Formula  Case  Method  Mixing energy relative to isostructural BiSbTe<sub>3</sub> and BiSbSe<sub>3</sub> sheets [meV per atom]
Bi<sub>2</sub>Sb<sub>2</sub>TeSe<sub>5</sub>  isolated sheet  r2SCAN  24.29
BiSbTe<sub>2</sub>Se  isolated sheet  CHGNet 0.3.0 (machine-learned potential)  -7.832